First-principles data

| Formula | Case | Method | Remark | Result |
|---|---|---|---|---|
| clean CoSi2(111) with the surface stacking sequence Si/Co/Si | surface Si atom (bonded to 3 Co and 3 Si, and to C of the adsorbate; level with the adsorbate-free surface's top heavy atom; one of 2 alike) beside reacted AlEt3 (split into C2H5Al (on Co and Si) and 2 × C2H5 (on Si)), 0.91 nm⁻² coverage | RPBE ΔSCF on r2SCAN+rVV10 geometries | its lab check passed, but had no case like this; other products may be lower | Si 2p3/2 BE (vs. EF, one-point calibration to experiment) 99.15 eV; Si 2p3/2 relative binding energy (substrate line set to zero) -0.34 eV |
| α-cristobalite SiO2(101) with 4.9 single silanols per nm² | surface Si atom (bonded to 3 O, and to C of the adsorbate; 1.7 Å below the adsorbate-free surface's top heavy atom) beside reacted C2F4 (turned into C2HF4O (with OH from the slab, on Si)), coverage 0.61 per nm² | PBEsol ΔSCF on r2SCAN+rVV10 geometries | its lab check passed, but had no case like this; other products may be lower | Si 2p3/2 binding energy (referenced to the vacuum level of the adsorbate-free surface, calibrated to one measured line) 108.19 eV; Si 2p3/2 relative binding energy (substrate line set to zero) -0.21 eV |
| bare NiSi(010), in the setting Pnma, whose b is the shortest axis | surface Si atom (bonded to 4 Ni and Si, and to C of the adsorbate; 0.1 Å above the adsorbate-free surface's top heavy atom) beside intact adsorbed Pt(MeCp)Me3, coverage 0.89 per nm² | RPBE ΔSCF on r2SCAN+rVV10 geometries | its lab check passed, but had no case like this; the thin slab distorts; the surface is metastable, as it has a lower form; partly dissociated, with a bond stretched by over 18%; at best metastable, as a reacted form is lower | Si 2p3/2 BE (vs. EF, one-point calibration to experiment) 99.55 eV; Si 2p3/2 relative binding energy (substrate line set to zero) -0.13 eV |
| bare C54-phase TiSi2(001) | surface Si atom (bonded to 2 Si and 4 Ti, and to C of the adsorbate; level with the adsorbate-free surface's top heavy atom) beside intact adsorbed acetic acid, 0.64 nm⁻² coverage | r2SCAN ΔSCF on r2SCAN+rVV10 geometries | its lab check passed, but had no case like this; the thin slab distorts; the surface is metastable, as it has a lower form | Si 2p3/2 BE (vs. EF, one-point calibration to experiment) 99.29 eV; Si 2p3/2 relative binding energy (substrate line set to zero) 0.31 eV; initial-state contribution to the substrate-referenced silicon 2p3/2 binding-energy shift 0.26 eV; Si 2p3/2 XPS shift due to final-state effects, measured from the substrate's own peak 0.05 eV |
| gaseous chlorotrimethylsilane (SiMe3Cl) | Si atom (bonded to 3 C and Cl), molecule in vacuo | HSE06 ΔSCF on r2SCAN+rVV10 geometries | - | Si 2p3/2 BE (vs. E_vac, one-point calibration to experiment) 106.95 eV; shift in Si 2p3/2 core ionisation energy relative to silicon attached to 4 H in SiH4 gas -0.15 eV |
| H-covered Si(100)-p(2×1) with all dimers doubly occupied (one H per dimer Si) | surface Si atom (bonded to H and 2 Si, and to Cl of the adsorbate; level with the adsorbate-free surface's top heavy atom) beside reacted SnCl4 (split into Cl3Sn (on Si) and Cl (on Si)), 0.85 nm⁻² coverage | HSE06 ΔSCF on r2SCAN+rVV10 geometries | its lab check passed, but had no case like this; other products may be lower | Si 2p3/2 binding energy (referenced to the vacuum level of the adsorbate-free surface, calibrated to one measured line) 105.02 eV; Si 2p3/2 relative binding energy (substrate line set to zero) 1.11 eV |
| β-Si3N4(0001) with 6.0 F and 6.0 NH per nm² | surface Si atom (bonded to 4 N; 2.7 Å below the surface's top heavy atom; one of 9 alike) | HSE06 ΔSCF on r2SCAN+rVV10 geometries | its lab check passed, but had no case like this | Si 2p3/2 BE (vs. E_vac, one-point calibration to experiment) 106.97 eV |
| Si0.5Ge0.5(100)-(2×1):Cl with one Cl per dimer atom | surface Si atom (bonded to Cl and 3 Ge; 2.0 Å below the surface's top heavy atom) | PBEsol ΔSCF on r2SCAN+rVV10 geometries | one random arrangement of the alloy | Si 2p3/2 BE (vs. E_vac, one-point calibration to experiment) 106.09 eV; Si 2p3/2 relative binding energy (substrate line set to zero) 0.73 eV |
| bare Ru(0001) | Si atom (in SiH; bonded to H, and to 3 Ru of the surface) of reacted SiH4 (split into SiH (on Ru) and 3 × H (on Ru)), coverage 0.99 per nm² | RPBE ΔSCF on r2SCAN+rVV10 geometries | its lab check passed, but had no case like this; other products may be lower | Si 2p3/2 BE (vs. EF, one-point calibration to experiment) 99.24 eV |
| HfO2(-111) (monoclinic, hydroxylated, 2.3 terminal OH nm⁻² + 2.3 bridging OH nm⁻²) | Si atom (bonded to O and 3 C) of intact adsorbed SiMe3(OEt), 0.76 nm⁻² coverage | r2SCAN ΔSCF on r2SCAN+rVV10 geometries | its lab check passed, but had no case like this | Si 2p3/2 binding energy (referenced to the vacuum level of the adsorbate-free surface, calibrated to one measured line) 106.41 eV |